First-principles data

| Compound | Space group | System | Method | E_form [eV/atom] |
|---|---|---|---|---|
| Ca2LaInS4 | Imma | ordered Imma structure with 46% unlike-atom pairs | PET-OMat-S+D3(BJ) (machine-learned potential) | -1.86 |
| Al3B5N5As3 | P3m1 | - | PET-OMAD-S (machine-learned potential) | -0.36 |